Calculated properties

Crystal	Space group	Method	Result	experiment
RbTbTe2	R-3m	r2SCAN+rVV10 shifted to the HSE06 gap	static index of refraction (electronic only) 2.47; electronic contribution to the dielectric constant 6.09; RI at 589 nm 2.75; optical birefringence (λ → ∞) 0.154; 589 nm birefringence 0.274; direct absorption edge (α = 1 μm⁻¹) 2.91 eV	-
Hg₂SiSe₄	I4̄, #82	r2SCAN+rVV10 shifted to the HSE06 gap	static index of refraction (electronic only) 2.88; electronic contribution to the dielectric constant 8.31; RI at 589 nm 3.32; optical birefringence (λ → ∞) 0.146; 589 nm birefringence 0.232; direct absorption edge (α = 1 μm⁻¹) 1.76 eV	-
VO3H	P21/m	r2SCAN+rVV10 shifted to the HSE06 gap	static index of refraction (electronic only) 2.17; electronic contribution to the dielectric constant 4.69; RI at 589 nm 2.26; optical birefringence (λ → ∞) 0.218; 589 nm birefringence 0.272; Abbe number Vd 16	-
K₂TcI₂Cl₄	C2/m, #12	r2SCAN+rVV10 shifted to the HSE06 gap	static index of refraction (electronic only) 2.07; electronic contribution to the dielectric constant 4.28; RI at 589 nm 2.27; optical birefringence (λ → ∞) 0.260; 589 nm birefringence 0.430; direct absorption edge (α = 1 μm⁻¹) 2.66 eV	-
Cs₂Pb₂O₃ (cesium lead oxide)	I2₁3, #199	r2SCAN+rVV10 shifted to the HSE06 gap	static index of refraction (electronic only) 2.12; electronic contribution to the dielectric constant 4.50; RI at 589 nm 2.29; direct absorption edge (α = 1 μm⁻¹) 2.48 eV; theoretical E_onset − Eg 0.02 eV; direct absorption edge (α = 10 μm⁻¹) 3.26 eV	-
LiAuCl₄ (lithium gold chloride)	C2/c, #15	r2SCAN shifted to the HSE06 gap	static index of refraction (electronic only) 1.98; electronic contribution to the dielectric constant 3.93; RI at 589 nm 2.09; optical birefringence (λ → ∞) 0.130; 589 nm birefringence 0.144; Abbe number Vd 10	-
Cs₂BaPa₂O₇ (cesium barium protactinium oxide)	I4/mmm, #139	r2SCAN shifted to the HSE06 gap+SOC	static index of refraction (electronic only) 1.89; electronic contribution to the dielectric constant 3.56; RI at 589 nm 1.92; optical birefringence (λ → ∞) 0.047; 589 nm birefringence 0.048; Abbe number Vd 40	-
Ca₂PuO₆ (calcium plutonium oxide)	Pnnm, #58	r2SCAN shifted to the HSE06 gap	static index of refraction (electronic only) 2.03; electronic contribution to the dielectric constant 4.14; RI at 589 nm 2.16; optical birefringence (λ → ∞) 0.128; 589 nm birefringence 0.134; direct absorption edge (α = 1 μm⁻¹) 2.54 eV	-
LaPoI	Pmmn	r2SCAN shifted to the HSE06 gap+SOC	static index of refraction (electronic only) 2.57; electronic contribution to the dielectric constant 6.62; RI at 589 nm 3.47; optical birefringence (λ → ∞) 0.349; 589 nm birefringence 1.361; direct absorption edge (α = 1 μm⁻¹) 2.00 eV	-
AgCrSnSe₂S₂	Imm2, #44	r2SCAN shifted to the HSE06 gap	static index of refraction (electronic only) 3.11; electronic contribution to the dielectric constant 9.67; RI at 589 nm 3.69; optical birefringence (λ → ∞) 0.100; 589 nm birefringence 0.183; direct absorption edge (α = 1 μm⁻¹) 0.90 eV	-
BaCu₂CrS₄ (barium copper chromium sulfide)	I222, #23	r2SCAN shifted to the HSE06 gap	static index of refraction (electronic only) 2.78; electronic contribution to the dielectric constant 7.74; RI at 589 nm 2.85; optical birefringence (λ → ∞) 0.175; 589 nm birefringence 1.139; direct absorption edge (α = 1 μm⁻¹) 1.31 eV	-
Gd₂GeO₅	Pnma, #62	r2SCAN shifted to the HSE06 gap	static index of refraction (electronic only) 1.92; electronic contribution to the dielectric constant 3.68; RI at 589 nm 1.95; optical birefringence (λ → ∞) 0.017; 589 nm birefringence 0.019; Abbe number Vd 46	Gd2GeO5 (P21/c): refractive index 1.941
LaNdN₂ (lanthanum neodymium nitride)	R3̄m, #166	r2SCAN shifted to the HSE06 gap	static index of refraction (electronic only) 3.48; electronic contribution to the dielectric constant 12.1; RI at 589 nm 2.65; optical birefringence (λ → ∞) 0.029; 589 nm birefringence 0.004; direct absorption edge (α = 1 μm⁻¹) 0.77 eV	-
Rb5SbO4F2	Amm2	r2SCAN shifted to the HSE06 gap	static index of refraction (electronic only) 1.56; electronic contribution to the dielectric constant 2.44; RI at 589 nm 1.58; optical birefringence (λ → ∞) 0.001; 589 nm birefringence 0.001; Abbe number Vd 41	-
Mg4SiS6	Cc	r2SCAN shifted to the HSE06 gap	static index of refraction (electronic only) 2.09; electronic contribution to the dielectric constant 4.35; RI at 589 nm 2.15; optical birefringence (λ → ∞) 0.015; 589 nm birefringence 0.017; Abbe number Vd 25	-
K3BiPu2Se6	C2/m	r2SCAN+rVV10 shifted to the HSE06 gap	static index of refraction (electronic only) 2.31; electronic contribution to the dielectric constant 5.34; RI at 589 nm 2.43; optical birefringence (λ → ∞) 0.192; 589 nm birefringence 0.252; direct absorption edge (α = 1 μm⁻¹) 2.83 eV	-
NH₄Zn(NH₃)PO₄	P2₁/c, #14	r2SCAN+rVV10 shifted to the HSE06 gap	static index of refraction (electronic only) 1.58; electronic contribution to the dielectric constant 2.51; RI at 589 nm 1.59; optical birefringence (λ → ∞) 0.010; 589 nm birefringence 0.010; Abbe number Vd 74	-
SrGdCuTe3	Cmcm	r2SCAN+rVV10 shifted to the HSE06 gap	static index of refraction (electronic only) 2.88; electronic contribution to the dielectric constant 8.29; RI at 589 nm 3.35; optical birefringence (λ → ∞) 0.082; 589 nm birefringence 0.183; direct absorption edge (α = 1 μm⁻¹) 1.59 eV	-
Er₂S₃ (erbium sulfide)	P2₁/m, #11	r2SCAN shifted to the HSE06 gap	static index of refraction (electronic only) 2.50; electronic contribution to the dielectric constant 6.26; RI at 589 nm 2.66; optical birefringence (λ → ∞) 0.028; 589 nm birefringence 0.037; direct absorption edge (α = 1 μm⁻¹) 2.57 eV	-
NaLuP2Se6	P-31c	r2SCAN+rVV10 shifted to the HSE06 gap	static index of refraction (electronic only) 2.50; electronic contribution to the dielectric constant 6.26; RI at 589 nm 2.68; optical birefringence (λ → ∞) 0.245; 589 nm birefringence 0.299; Abbe number Vd 11	-
BiZnO₂F	P4mm, #99	r2SCAN shifted to the HSE06 gap	static index of refraction (electronic only) 2.00; electronic contribution to the dielectric constant 3.98; RI at 589 nm 2.05; optical birefringence (λ → ∞) 0.124; 589 nm birefringence 0.134; Abbe number Vd 26	-
Ag₂(NH₃)(N₅)₂	P2₁/c, #14	r2SCAN shifted to the HSE06 gap	static index of refraction (electronic only) 1.74; electronic contribution to the dielectric constant 3.04; RI at 589 nm 1.77; optical birefringence (λ → ∞) 0.137; 589 nm birefringence 0.145; Abbe number Vd 40	-
SrYAgBr6	P-31c	r2SCAN+rVV10 shifted to the HSE06 gap	static index of refraction (electronic only) 1.85; electronic contribution to the dielectric constant 3.43; RI at 589 nm 1.89; optical birefringence (λ → ∞) 0.011; 589 nm birefringence 0.012; Abbe number Vd 30	-
Y(NH₃)₅(BH₄)₃	P6₃, #173	r2SCAN+rVV10 shifted to the HSE06 gap	static index of refraction (electronic only) 1.52; electronic contribution to the dielectric constant 2.31; RI at 589 nm 1.54; optical birefringence (λ → ∞) 0.019; 589 nm birefringence 0.021; Abbe number Vd 47	-
CeInSe₂ (cerium indium selenide)	R3̄m, #166	r2SCAN+rVV10 shifted to the HSE06 gap	static index of refraction (electronic only) 2.76; electronic contribution to the dielectric constant 7.60; RI at 589 nm 3.06; optical birefringence (λ → ∞) 0.048; 589 nm birefringence 0.084; direct absorption edge (α = 1 μm⁻¹) 1.74 eV	-
MgInGaO₄ (magnesium indium gallium oxide)	Imma, #74	r2SCAN shifted to the HSE06 gap	static index of refraction (electronic only) 1.86; electronic contribution to the dielectric constant 3.46; RI at 589 nm 1.90; optical birefringence (λ → ∞) 0.018; 589 nm birefringence 0.017; Abbe number Vd 34	-
Na₂AgRhBr₆ (sodium silver rhodium bromide)	R3, #146	r2SCAN+rVV10 shifted to the HSE06 gap	static index of refraction (electronic only) 2.26; electronic contribution to the dielectric constant 5.09; RI at 589 nm 2.53; optical birefringence (λ → ∞) 0.035; 589 nm birefringence 0.062; direct absorption edge (α = 1 μm⁻¹) 2.64 eV	-
AgIrF₆ (silver iridium fluoride)	R3̄, #148	r2SCAN shifted to the HSE06 gap	static index of refraction (electronic only) 2.41; electronic contribution to the dielectric constant 5.79; RI at 589 nm 2.28; optical birefringence (λ → ∞) 0.589; 589 nm birefringence 2.587; direct absorption edge (α = 1 μm⁻¹) 1.39 eV	-
CsTl(HF₂)₂	I422, #97	r2SCAN shifted to the HSE06 gap	static index of refraction (electronic only) 1.58; electronic contribution to the dielectric constant 2.51; RI at 589 nm 1.60; optical birefringence (λ → ∞) 0.002; 589 nm birefringence 0.001; Abbe number Vd 46	-
Sr₂MnAs₂ (strontium manganese arsenide)	Cmc2₁, #36	r2SCAN+rVV10 shifted to the HSE06 gap	static index of refraction (electronic only) 2.86; electronic contribution to the dielectric constant 8.15; RI at 589 nm 3.61; optical birefringence (λ → ∞) 0.050; 589 nm birefringence 0.160; direct absorption edge (α = 1 μm⁻¹) 1.99 eV	-
Fr₂NiO₂ (francium nickel oxide)	I4/mmm, #139	r2SCAN+U+rVV10 shifted to the HSE06 gap	static index of refraction (electronic only) 1.83; electronic contribution to the dielectric constant 3.34; RI at 589 nm 1.87; optical birefringence (λ → ∞) 0.210; 589 nm birefringence 0.249; Abbe number Vd 24	-
ZnMoPoO₆	P2₁2₁2, #18	r2SCAN+rVV10 shifted to the HSE06 gap	static index of refraction (electronic only) 2.21; electronic contribution to the dielectric constant 4.89; RI at 589 nm 2.28; optical birefringence (λ → ∞) 0.137; 589 nm birefringence 0.158; Abbe number Vd 24	-